At the r²SCAN+rVV10 level, SrCePd2Sb2 in P-3m1 shows a net moment of 0.13 μB/atom. At the DFT-r2SCAN level, LaPd3Se4 in Pm-3n shows an electrons per atom (filled shells, La 5d) of 1.8, an electrons per atom (filled shells, La 4f) of 0.3, a band centre from the Fermi level (filled shells, La 4f) of -1.95 eV, an electrons per atom (filled shells, Pd 4d) of 9.1, a band centre from the Fermi level (filled shells, Pd 4d) of -2.79 eV and an electrons per atom (filled shells, Se 4p) of 4.4.